Calculated properties

formula  space group  case  method  remark  result
GeBi2Sb2Se7  P-3m1  -  HSE06 hybrid DFT  doubtful: it includes the strain energy of another functional's geometry  formation enthalpy -0.28 eV/atom
intermetallic Fe2Mn3Pt2Ni  Pmm2  -  DFT-LDA  -  spin polarisation near the Fermi level -18.18 %; largest on-site spin moment 3.431 μ_B
Ba3GeSe4  P4/mmm  on the lattice of Ba3GeS4  DFT (PBEsol)  -  hole effective mass m_h* harmonically averaged over directions 0.257 m_0; median energy of optical excitations 3.483 eV
SnGe5Se5Te  P3m1  -  DFT (PBEsol)  -  V/N 23.1 Å³/atom
cesium aluminum sulfide CsAlS2  R-3m  -  DFT (PBEsol)  -  effective mass of electrons 0.43 m_0
manganese iron rhodium germanide MnFeRhGe  F-43m  -2.4% biaxial strain in the (111) plane, other dimensions held  r2SCAN meta-GGA  -  DOS near E_F (about ±0.2 eV) 0.575 states/eV per atom; mean Fermi speed 2.106 10⁵ m/s; spin polarisation near the Fermi level 74.44 %; largest on-site spin moment 3.256 μ_B; orbital moment of the most magnetic element 0.026 μ_B; strain energy 23.29 meV/atom
cadmium tantalum nitride Cd2TaN3  C2/m  -  r2SCAN meta-GGA  doubtful  hole effective mass m_h* harmonically averaged over directions 0.594 m_0
Be3Mg3SeTe5  P3m1  -  DFT (PBEsol)  -  formation enthalpy -0.58 eV/atom